{"compound": "tetragonal GaIn₄P₄As", "space_group": "I4̄m2, no. 119", "method": "HISS+SOC", "computed band gap [eV]": 1.60}
{"compound": "Pt3Pd7", "space_group": "C2/m", "system": "(100) surface, 13.7 Å film", "method": "DFT-LDA", "computed band gap [eV]": 0.00}
{"compound": "Cu7Al3", "space_group": "C2/m", "system": "(100) surface, 6.4 Å film", "method": "HISS", "computed band gap [eV]": 0.00}
{"compound": "Nb2Au", "space_group": "P4/nmm", "system": "(100) surface, 10.1 Å film", "method": "HISS+SOC", "computed band gap [eV]": 0.00}
{"compound": "Sc2Ag2Ti2Se7S", "space_group": "Cm", "method": "optB88-vdW", "computed band gap [eV]": 0.00}
{"compound": "MnB4", "space_group": "Pnnm", "method": "DFT (PBEsol)", "computed band gap [eV]": 0.00}
{"compound": "cubic SnCa₁₂Si₃O₄", "space_group": "Im3̄m, no. 229", "method": "SCAN", "computed band gap [eV]": 0.17}
{"compound": "monoclinic BiScS₂ (010)", "space_group": "C2/c, no. 15", "system": "slab thickness = 7.3 Å", "method": "r2SCAN meta-GGA", "computed band gap [eV]": 0.22}
{"compound": "tetragonal CuYbAs₂ (100)", "space_group": "P4/nmm, no. 129", "system": "slab thickness = 9.7 Å", "method": "HSE06 hybrid DFT", "computed band gap [eV]": 0.00}
{"compound": "MgZnO2", "space_group": "P-4m2", "system": "(100) surface, 11.3 Å film", "method": "HISS", "computed band gap [eV]": 4.38, "experiment": "Mg0.5Zn0.5O (alloy): band gap = 4.5 eV (film)"}
{"compound": "tetragonal ZnAg₄Ca₅ (101)", "space_group": "P4/mmm, no. 123", "system": "slab thickness = 7.2 Å", "method": "DFT (PBEsol)", "computed band gap [eV]": 0.00}
{"compound": "rhombohedral GaTi₂N (112̄0)", "space_group": "R3m, no. 160", "system": "slab thickness = 8.9 Å", "method": "HSE06 hybrid DFT", "computed band gap [eV]": 0.00}
{"compound": "trigonal MgBa₂F₆ (101̄0)", "space_group": "P3̄m1, no. 164", "system": "slab thickness = 9.9 Å", "method": "HSE12+SOC", "computed band gap [eV]": 7.26}
{"compound": "rhombohedral HfTeH₂ (112̄0)", "space_group": "R3m, no. 160", "system": "slab thickness = 7.1 Å", "method": "HSE06 hybrid DFT", "computed band gap [eV]": 1.72}
{"compound": "NiNb₅", "system": "film with its surfaces parallel to the (010) planes, ~13 Å thick ({110} of the parent cubic lattice), outermost Nb replaced by Ta", "method": "optB88-vdW", "computed band gap [eV]": 0.00}
{"compound": "hexagonal AlAg₃ (112̄0)", "space_group": "P6̄m2, no. 187", "system": "slab thickness = 5.8 Å", "method": "HISS", "computed band gap [eV]": 0.00}
{"compound": "trigonal In₂CuAgNi₂", "space_group": "P3m1, no. 156", "method": "HSE06 hybrid DFT", "computed band gap [eV]": 0.00}
{"compound": "orthorhombic PdNaKS₂ (010)", "space_group": "Cmc2₁, no. 36", "system": "slab thickness = 22.0 Å", "method": "HISS", "computed band gap [eV]": 1.76}
{"compound": "FrAgF5", "space_group": "C2/m", "system": "(100) surface, 13.3 Å film", "method": "DFT (PBEsol)", "computed band gap [eV]": 0.00}
{"compound": "rhombohedral silver monochloride (AgCl)", "space_group": "R3m, no. 160", "method": "r2SCAN meta-GGA", "computed band gap [eV]": 1.64, "experiment": "AgCl (face-centred cubic, Fm-3m): band gap = 3.3 eV"}
{"compound": "monoclinic RhIrSr₆C₆P₄N₂", "space_group": "Pm, no. 6", "method": "rev-vdW-DF2", "computed band gap [eV]": 0.24}
{"compound": "trigonal AuMgP", "space_group": "P3m1, no. 156", "method": "HISS+SOC", "computed band gap [eV]": 0.00}
{"compound": "rhombohedral AgKF₆ (112̄0)", "space_group": "R3̄m, no. 166", "system": "slab thickness = 7.7 Å", "method": "HSE06 hybrid DFT", "computed band gap [eV]": 3.77}
{"compound": "tetragonal Ca₄Sr₈Ba (100)", "space_group": "I4/m, no. 87", "system": "slab thickness = 14.8 Å", "method": "HSE06 hybrid DFT", "computed band gap [eV]": 0.00}
{"compound": "orthorhombic Ni₂Cu₂PdSc", "space_group": "Imm2, no. 44", "method": "N12-SX", "computed band gap [eV]": 0.00}
{"compound": "orthorhombic RhIr₂", "space_group": "Immm, no. 71", "method": "HSE06 hybrid DFT", "computed band gap [eV]": 0.00}
{"compound": "orthorhombic Hg₂Cd₂SSe₃", "space_group": "Amm2, no. 38", "method": "HSE06 hybrid DFT", "computed band gap [eV]": 0.71}
{"compound": "monoclinic Be₂Ge₂P₃Sb", "space_group": "C2, no. 5", "method": "HSE06 hybrid DFT", "computed band gap [eV]": 1.06}
{"compound": "Cu₂SrAs₂", "system": "film with its surfaces parallel to the (100) planes, approximately 11 Å thick, indexed in the ordered unit cell, with Ag on the outermost Cu sites", "method": "DFT-LDA", "computed band gap [eV]": 0.00}
{"compound": "tetragonal Fe₂Y₃B₂N₃", "space_group": "I4/mmm, no. 139", "method": "HSE06 hybrid DFT", "computed band gap [eV]": 0.00}
{"compound": "monoclinic Al₂Ni₃Co₃Nb₄", "space_group": "Pm, no. 6", "method": "BEEF-vdW", "computed band gap [eV]": 0.00}
{"compound": "monoclinic InScSi₂O₇", "space_group": "C2, no. 5", "method": "GW (G0W0@PBE)", "computed band gap [eV]": 5.78}